First-principles data

formula  symmetry  system  theory  remark  result
amorphous InGaZnO4  -  In atom (bonded to 5 O; 3.17 Å from the defect) at an O vacancy holding one H (charge -1; as H on metal; the missing O was bonded to 1 In, 1 Ga and 1 Zn; nearest metals Zn at 2.0 Å, In at 2.1 Å, Ga at 2.2 Å, Ga at 2.6 Å and Ga at 2.9 Å)  LAK on r2SCAN geometries  such values missed their lab check, which had only other elements; a learned potential made the glass; it may ionize in a larger cell; metals trap two of the electrons, and in HSE06 such forms are almost never as stable as charge +1  ¹¹⁵In NQCC (C_Q) 260 MHz
gaseous HfCl2(NMe2)⁺  -  singlet, cation of: dichloro(dimethylamido)hafnium  ωB97X-D3(BJ)  -  zero-point vibrational energy (ZPVE) 2.319 eV
a free-standing (110) film of 8 cation layers cut from monoclinic (P21/c) ZrO2  -  with 1 × (O added as a peroxide) on each face per 39 Å² cell  PBEsol on r2SCAN+rVV10 geometries  not checked against measurements  surface energy γ (mean of both faces, relative to the crystal and free O2 at 0 K) 1.4 J m⁻²; relative energy (references: bulk monoclinic P21/c and free O2, 0 K) 426.3 meV per cation; E_ads per O bound as peroxide (vs. bare film + O2, negative if favorable) 0.108 eV; vacuum-level difference ΔE_vac between the two sides (absolute value) 0.00 eV
bare Ru(0001)  -  reaction Mo(C6H6)2 → C12H11Mo* + H* (by C-H scission), 1.01 nm² cell, gas at 10 Pa  transition-state theory on rev-vdW-DF2//r2SCAN+rVV10  this method missed its lab check on sticking probabilities; a structure isn't fully relaxed; assumes that the H is carried off; crowded by its periodic images; the adsorbed molecule has a nearly broken bond  log10 of the site-normalised net rate (s⁻¹) at 150 °C, parallel reactions not considered 2.1; log10 of the site-normalised net rate (s⁻¹) at 250 °C, parallel reactions not considered 3.9; log10 of the site-normalised net rate (s⁻¹) at 350 °C, parallel reactions not considered 4.1; log10 of the site-normalised net rate (s⁻¹) at 450 °C, parallel reactions not considered 4.1
gas-phase dissociation As(iPr)Cl2⁺ → As(iPr)Cl⁺ + Cl  -  -  ωB97M-V//ωB97X-D3(BJ)  not checked against measurements  dissociation energy (T = 0 K) 2.18 eV
SiCl4 adsorbed on hydroxylated monoclinic HfO2(-111), with 2.3 terminal OH, 2.3 bridging OH and 2.3 H2O per nm²  -  coverage 0.76 per nm², intact  r2SCAN+rVV10  at best metastable, as a reacted form is lower in r2SCAN+rVV10; a bond of the surface opens  minimum Cl-Hf distance between adsorbate Cl and surface Hf 2.62 Å; minimum Si-O distance between adsorbate Si and surface O 1.77 Å; shortest H-bond distance r(H···Cl), surface O-H donor 2.02 Å; maximum adsorption-induced Si–Cl bond length change 0.293 Å
zinc-blende phase of GaN in which beryllium substitutes for 8.33% of the cations and oxygen for 8.33% of the anions  -  stress-free, one quasi-random Ga44Be4N44O4 cell  DFT (LDA)  not checked against measurements  a lattice parameter 4.414 Å
wurtzite ZnO with Na on 4.17% of the cation sites and compensating vacancies on 2.08% of the O sites  -  stress-free, one quasi-random Zn46Na2O47 cell, single domain  DFT-PBEsol  not checked against measurements  stiffness coefficient C11 185 GPa; stiffness coefficient C12 113 GPa; stiffness coefficient C13 99 GPa; stiffness coefficient C33 189 GPa; stiffness coefficient C44 33 GPa
zeta-Nb2O5  -  Cr_Nb  r2SCAN with HSE06 band edges  less sure for a partly filled d or f shell; the host's gap is unsure; this method missed its lab check  E(+/0) - E_VBM 1.81 eV; E_CBM - E(+/0) 2.25 eV
electron-induced heterolytic dissociation Mo(CF3)F5 → MoF5⁻ + CF3⁺ in the gas phase  -  -  ωB97M-V//ωB97X-D3(BJ)  not checked against measurements; far from the other functionals  reaction threshold energy from thermochemistry at 0 K 6.39 eV
amorphous Ta2O5 with 4.7×10¹⁴ OH/cm²  -  bis(ethylcyclopentadienyl)ruthenium adsorbed on a full inhibitor layer of acetylacetone (enol) (bound by Hacac + OH* → C5H7O2* + H2O; 3.1 per nm²), less one molecule per cell,, 1.27 nm² cell  transition-state theory on rev-vdW-DF2//r2SCAN+rVV10  not checked against measurements; one patch of a glass that a learned potential made; the slab has a lower form; with estimated vibrations  Ea(molecular desorption, 250 °C) in the Arrhenius rate law 0.86 eV; log10 of the rate constant for non-dissociative desorption in s⁻¹ at 150 °C 8.0; log10 of the rate constant for non-dissociative desorption in s⁻¹ at 250 °C 10.0; log10 of the rate constant for non-dissociative desorption in s⁻¹ at 350 °C 11.3
the gas-phase reaction LaCl3(OMe2) → LaCl3 + Me2O  -  -  CCSD(T)//PBE0-D3(BJ)  not checked against measurements  ΔH_diss(298 K) of the bond 118.8 kJ mol⁻¹
Ge dangling bond bonded to two O atoms and one Ge atom near the interface between GeO2 and Ge(001) in model 2  -  1.1 Å into the amorphous GeO2 from interface 1, total charge 0, reaction: Ge• + HF → Ge-F + H  r2SCAN + harmonic transition-state theory  one path at one site in one model; a route with other bond changes is lower; an end point may not be fully relaxed; more than one step, with one saddle converged; only H's modes are counted; no tunnelling; not checked against measurements  reverse-rate isotope ratio, H over D, at T = 125 °C 1.4; reverse-rate isotope ratio, H over D, at T = 400 °C 1.4
a 5-atom W cluster on TiN(111), with a full layer of O in the places of the next N  -  unreacted with the surface  DFT-PBEsol  the same calculation in r2SCAN+rVV10 missed its lab check; the program warned about an electronic state; an idealized termination  energy of the heaped or upright form less the flat-lying form -1.31 eV
zinc-blende phase of Al0.75Sc0.25N in which zinc substitutes for 4.17% of the cations and oxygen for 4.17% of the anions  -  stress-free, one quasi-random Al34Sc12Zn2N46O2 cell  r2SCAN+rVV10  -  effective coordination number of aluminum 4.0; average bond length of Al 1.904 Å; effective coordination number of scandium 4.0; average bond length of Sc 2.060 Å; effective coordination number of zinc 3.7; average bond length of Zn 2.018 Å
reaction Co(CH2CHCH2)(CO)3(g) + 2/3 Si3H8(g) → CoSi2(s) + CH3CHCH2(g) + 3 CO(g) + 13/6 H2(g)  -  -  rev-vdW-DF2  this method missed its lab check, putting depositions too far uphill  reaction energy without zero-point or thermal corrections 0.14 eV; reaction Gibbs energy at 200 °C with all gaseous species at partial pressures of 1 bar -2.72 eV; reaction Gibbs energy at 300 °C with all gaseous species at partial pressures of 1 bar -3.27 eV; reaction Gibbs energy at 400 °C with all gaseous species at partial pressures of 1 bar -3.81 eV
Σ85 (920)[001] symmetric tilt grain boundary in fcc Cu  -  -  LAK + Landauer transport  the same calculation in r2SCAN missed its lab check  Sharvin-corrected specific resistance 0.126 fΩ m²; average electron reflection coefficient 12.4 %; Landauer conductance per unit area 0.9897 ×10¹⁵ S/m²
rock-salt SnP  -  r2SCAN structure  PBEsol + Boltzmann transport with a constant mean free path  not checked against measurements  [ρ(B) − ρ(0)]/ρ(0) (orbital, B ⊥ J, mean of three axes, Bλ = 100 T nm) 0.21 %; [ρ(B) − ρ(0)]/ρ(0) (orbital, B ⊥ J, mean of three axes, Bλ = 1000 T nm) 8.6 %; longitudinal orbital magnetoresistance Δρ/ρ at Bℓ = 100 T nm, averaged over three axes 0.056 %; longitudinal orbital magnetoresistance Δρ/ρ at Bℓ = 1000 T nm, averaged over three axes 3.4 %
scandium copper silicide ScCu2Si2  No. 139  (111) top surface, current in that plane and perpendicular to [1-10], single crystal with fully diffuse surfaces  r2SCAN + a Boltzmann size-effect model  not checked against measurements; its bulk resistivity comes from a calculation that missed its lab check  line resistivity at 295 K (5 nm CD, aspect ratio 1) 46.2 micro-ohm cm; line resistivity at 295 K (10 nm CD, aspect ratio 1) 28.5 micro-ohm cm; line resistivity at 295 K (20 nm CD, aspect ratio 1) 19.3 micro-ohm cm
Al/F co-substituted rutile TiO2 (1 Ti-site Al and 1 O-site F per 8 f.u.)  -  lowest arrangement found, (110) film at 0% biaxial strain, space group Cm, the ideal rutile cell's axes a ≤ b  DFT-PBEsol  not checked against measurements; the cell is polar, so this may be a frozen ferroelectric's response; undoped rutile TiO2 comes out much too soft; includes local shifts around the defects  polarization P from ionic displacements and formal charges 10.3 μC cm⁻²
formation of one gas-phase Bi2I6 molecule from 2 formula units of solid BiI3  -  layered structure, space group R-3, 2 formula units per primitive cell  rev-vdW-DF2  this method missed its lab check on differences between like compounds; probably too high, as the crystal has no thermal expansion or disorder  ΔS_sub(298 K, 1 bar) 249 J/(mol K)
V_O near the a-Al2O3/a-In3GaZn2O8 interface  -  5.2 Å into the amorphous Al2O3 from interface 1, at a site bonded to 4 Al  HISS  one site in one model; shallow levels aren't counted; a nearby site is lower; a lower state of another sort isn't counted; a lower structure may be missing  stable defect charge from VBM to CBM of amorphous In3GaZn2O8 2 e
O at the coincidence-site interface formed by Ru(0001) and 3C-SiC(111) with Si termination  -  one solute atom per 0.76 nm², matched at 4:3 surface cells, rotated by 30°, SiC strained by 1.4% and 1.4%  RPBE  the same calculation in r2SCAN missed its lab check; an idealized interface, with no sites tried inside the SiC; includes a transfer of charge that parted faces wouldn't have  solute-induced change in the work of separation per solute atom in the Rice-Wang model, solute on the SiC side after fracture (negative = embrittling) -2.45 eV
thermal-mode ALD of Mo3Si, step 1 MoCl4, step 2 SiH4, step 3 H2, on the Si-terminated Mo3Si(110) growth surface  -  doses: 10 Pa for 2 s then 100 Pa for 10 s then 100 Pa for 10 s, with 5 s purges  a mean-field microkinetic model on optB88-vdW//rev-vdW-DF2 (worse than guessing on published processes)  this model missed its lab check; some by-products' volatility is assumed; self-limited growth, off the film's composition  net Mo gain per ALD cycle at a substrate temperature of 100 °C 4.5 atoms/nm²; net Si gain per ALD cycle at a substrate temperature of 100 °C 8.9 atoms/nm²
substitutional As on the Si site 3.1 Å below the Ni-terminated δ-Ni2Si(100) surface  -  axes b < a < c  RPBE on rescaled rev-vdW-DF2 geometries  the same calculation in rev-vdW-DF2 missed its lab check on pure metals; run without spin, though it may be magnetic  impurity segregation energy, E(this site) − E(same site type 3.5 Å deep) -0.05 eV
SiCl4 adsorbed on an amorphous SiO2 surface with 2.1 –OTMS and 2.1 OH per nm²  -  coverage 0.69 per nm², intact  r2SCAN+rVV10  not checked against measurements; one small patch, and a learned potential made the glass  adsorption energy (negative if bound) -0.45 eV
tetragonal BaTiO3  P4mm  Hf on Ti's site  DFT-r2SCAN  the perfect host is probably unstable at 0 K  nearest-neighbour Hf–O distance, charge state 0 2.02 Å; displacement of Hf from the lattice site in charge state 0 0.08 Å
the reaction Al(CH2CHCH2)* → Al* + CH2CHCH2* on Al/Ir-terminated IrAl(110)  -  -  harmonic transition-state theory on rev-vdW-DF2  this method missed its lab check on barriers  200 °C forward rate constant, log10(k/s⁻¹) 5.9; 300 °C forward rate constant, log10(k/s⁻¹) 7.1; 400 °C forward rate constant, log10(k/s⁻¹) 8.0; log₁₀(k_−1/s⁻¹), reverse step, per site with θ = 1 for each reacting adsorbate, T = 300 °C 5.4
the gas-phase dissociative ionization e⁻ + Hf(OMe)4(NCMe) → Hf(OMe)4 + MeCN⁺ + 2 e⁻  -  NCMe: acetonitrile  PBE0-D3(BJ)//ωB97X-D3(BJ)  not checked against measurements  reaction threshold energy from thermochemistry at 0 K 12.06 eV
W at the Σ19 (116)[1-10] symmetric tilt grain boundary in bcc Mo  -  most stable site, one solute atom per 0.61 nm²  DFT-r2SCAN  -  r_min(W–Mo) measured from the solute 2.68 Å; Bader charge of the W solute -0.12 e; Voronoi volume of the W solute 15.5 Å^3
lanthanum aluminum silicide LaAlSi2  No. 164  r2SCAN structure  r2SCAN + spin-orbit coupling + Boltzmann transport with a constant mean free path  not checked against measurements  [ρ(B) − ρ(0)]/ρ(0) (orbital, B ⊥ J, mean of three axes, Bλ = 100 T nm) 2.2 %; [ρ(B) − ρ(0)]/ρ(0) (orbital, B ⊥ J, mean of three axes, Bλ = 1000 T nm) 76 %; longitudinal orbital magnetoresistance Δρ/ρ at Bℓ = 100 T nm, averaged over three axes 1.8 %; longitudinal orbital magnetoresistance Δρ/ρ at Bℓ = 1000 T nm, averaged over three axes 31 %
ZrO2:(Al,F) in the polar Pca2₁ phase, 3.12% cation-site Al and 1.56% anion-site F  -  stress-free, one quasi-random Zr31AlO63F cell, uniform polarization reversal through the tetragonal structure  DFT-PBEsol  not checked against measurements  ferroelectric switching barrier 37.5 meV per formula unit; end-point energy difference of the switching path (final minus initial) at fixed dopant arrangement 9.1 meV per formula unit; half the switched polarization along c 50.3 μC cm⁻²